Calculated properties

At the r2SCAN level, orthorhombic CdLaY (Cmcm) shows a density of states within about 0.2 eV of the Fermi level of 0.856 states/eV per atom.